According to SevenNet-0 (machine-learned potential), Tl2PbI2Cl2 (Cm) has a G_VRH of 2.39 GPa, a Young's modulus (Voigt–Reuss–Hill average) of 6.48 GPa, a maximum zone-centre vibrational frequency of the computational cell of 153.7 1/cm, a ν_VRH of 0.356, a vL (polycrystal) of 1.425 km/s and a transverse sound velocity vt of the polycrystalline aggregate of 0.674 km/s.
At the r²SCAN level, Mg2InSc3Cu6 (Immm, No. 71) shows a mean bond length at the In site for 8-fold coordination of 2.810 angstrom.
According to r²SCAN, YScCu2Ge2 (P3m1) has a DOS near EF (about ±0.2 eV) of 0.174 states/eV per atom.
According to HSE, ordered Ga0.25Al0.75P0.75Sb0.25 (Cm, No. 8) has a computed minimum direct band gap of 1.027 eV.
At the GGA-PBEsol level, NiCdGa (Amm2, No. 38) shows a volume of 16.7 A^3/atom.
According to r2SCAN+D4, KLaO2 (P63/mmc) has a formation enthalpy of -2.89 eV/atom.
According to r2SCAN+rVV10, TaMnIrNi (Pmmm) has a volume of 13.6 A^3/atom.
According to LDA, LuCuSi (P63mc) (+2% biaxial strain in the (0001) plane) has a DOS near EF (about ±0.2 eV) of 0.162 states/eV per atom, a strain energy of 9.200 meV atom⁻¹ and a ⟨σ∥⟩ (tension positive) of 4.681 GPa.